Calculations on AgZn2AlS4 (I-42m) with PET-OMat-S (machine-learned potential) yield a bulk modulus K of 67 GPa.